{"formula": "Ti3Fe8Pt", "sg": "No. 156", "xc": "r²SCAN", "net magnetic moment μ [μ_B/atom]": 1.34}
{"formula": "TlSrPuBr6", "sg": "No. 163", "xc": "r2SCAN+rVV10", "net magnetic moment μ [μ_B/atom]": 0.56}
{"formula": "RbMn2Ti2O7", "sg": "No. 44", "xc": "r2SCAN+U", "net magnetic moment μ [μ_B/atom]": 0.00}
{"formula": "EuPtSbO6", "sg": "No. 163", "xc": "r²SCAN", "net magnetic moment μ [μ_B/atom]": 0.67}
{"formula": "Y3Co2Ge3", "sg": "No. 63", "xc": "r²SCAN", "net magnetic moment μ [μ_B/atom]": 0.00}
{"formula": "MnSb4SeS6", "sg": "No. 12", "xc": "r2SCAN+rVV10", "net magnetic moment μ [μ_B/atom]": 0.00}
{"formula": "RbSeF6", "sg": "No. 166", "xc": "r²SCAN", "net magnetic moment μ [μ_B/atom]": 0.00}
{"formula": "ScMg4In5", "sg": "No. 123", "xc": "r²SCAN", "net magnetic moment μ [μ_B/atom]": 0.00}
{"formula": "Fe6CoGe", "sg": "No. 166", "xc": "r²SCAN", "net magnetic moment μ [μ_B/atom]": 2.21}
{"formula": "LiTl3Mn2Cl9", "sg": "No. 164", "xc": "r2SCAN+U", "net magnetic moment μ [μ_B/atom]": 0.60}
{"formula": "LiPbNpCl6", "sg": "No. 163", "xc": "r2SCAN+U", "net magnetic moment μ [μ_B/atom]": 0.44}
{"formula": "MgZr5Co6", "sg": "Immm", "xc": "r²SCAN", "net magnetic moment μ [μ_B/atom]": 0.37}
{"formula": "Hf5RhSb2", "sg": "No. 140", "xc": "r²SCAN", "net magnetic moment μ [μ_B/atom]": 0.07}
{"formula": "CeCoAl4", "sg": "No. 51", "xc": "r²SCAN", "net magnetic moment μ [μ_B/atom]": 0.18}
{"formula": "Mn3Ti3S8", "sg": "No. 166", "xc": "r²SCAN", "net magnetic moment μ [μ_B/atom]": 0.21}
{"formula": "Mn2ZrO6", "sg": "No. 12", "xc": "r2SCAN+U", "net magnetic moment μ [μ_B/atom]": 0.00}
{"formula": "Zr6CrTe2", "sg": "No. 189", "xc": "r²SCAN", "net magnetic moment μ [μ_B/atom]": 0.00}
{"formula": "Sr3PuO6", "sg": "No. 148", "xc": "r²SCAN", "net magnetic moment μ [μ_B/atom]": 0.20}
{"formula": "KFeH4P4O14", "sg": "No. 2", "xc": "r2SCAN+U+rVV10", "net magnetic moment μ [μ_B/atom]": 0.00}
{"formula": "Ta4FeZn", "sg": "P4/mcc", "xc": "r²SCAN", "net magnetic moment μ [μ_B/atom]": 0.00}
{"formula": "Li2MnNpO6", "sg": "No. 1", "xc": "r2SCAN+U", "net magnetic moment μ [μ_B/atom]": 0.40}
{"formula": "Mn2Fe3", "sg": "P4/mmm", "xc": "r²SCAN", "net magnetic moment μ [μ_B/atom]": 0.51}
{"formula": "SrCaN2", "sg": "C2/m", "xc": "r²SCAN", "net magnetic moment μ [μ_B/atom]": 0.00}
{"formula": "Rb3U3VS8", "sg": "No. 166", "xc": "r2SCAN+rVV10", "net magnetic moment μ [μ_B/atom]": 0.67}